DFT results

ordered In0.8Ga0.2P0.4As0.6 [Imm2] by LAK (remark: doubtful: it includes the strain energy of another functional's geometry) → alloy formation enthalpy from the Imm2 parent compounds Ga5P2As3 and In5P2As3 11.97 meV atom⁻¹